monoclinic In2Cu3SnSb3 (Cm, no. 8), +3% [010] uniaxial strain by r2SCAN (remark: doubtful: the k-mesh, or the interpolation on it, may be too coarse) → strain-induced change in total energy 1.102 meV/atom, uniaxial tensile stress (negative in compression) 0.470 GPa
tetragonal CuZnHgBSe4 (I-4, no. 82) by PBEsol (remark: doubtful: the gap is so narrow that the bands may be inverted) → electron band mass 0.05 m_0